Q: What does optB88-vdW give for titanium arsenide (TiAs) (Fm-3m) (-4.5% (001) biaxial strain, out-of-plane dimension fixed)?
A: The electronic density of states near the Fermi level (within about 0.2 eV) is 0.728 states/eV per atom, the average Fermi velocity is 4.592 10⁵ m/s, the E_strained − E_unstrained is 79.83 meV/atom and the avg. in-plane stress (+ = tension) is -18.37 GPa.

Q: What does DFT-PBEsol give for O6SnSr2Ti (P4/mmm) (under 6 GPa pressure)?
A: The lowest zone-center optical phonon frequency (negative if imaginary) is -141.7 1/cm.

Q: What does DFT (LDA) give for AgFSSr (P4/nmm) (-2.4% strain applied along the [001] axis)?
A: The theoretical direct band gap is 1.134 eV.

Task: estimate the DFT-PBE result for Co3NiSi4 (R3) (+1.5% biaxial strain in the (0001) plane).
Answer: electronic density of states near the Fermi level (within about 0.2 eV) 0.403 states/eV per atom, E_strained − E_unstrained 5.785 meV/atom and avg. in-plane stress (+ = tension) 5.635 GPa

Task: estimate the DFT-PBEsol result for As2CdMgO7 (C2) (same cell size and shape as MgZnAs2O7).
Answer: average electron effective mass 0.36 mₑ

Task: estimate the MS2 result for a sheet of HfZrO3Te (+1% uniaxial strain along a shortest lattice vector) (remark: doubtful).
Answer: electron affinity χ 4.16 eV

Task: estimate the DFT-HSE06 result for O6RuSr2Zr (I4/m).
Answer: maximum atom-resolved spin moment 1.510 μB

Q: What does vdW-DF-C09 give for CaGa2P2 (P6_3/mmc)?
A: The volume is 20.9 Å3/atom.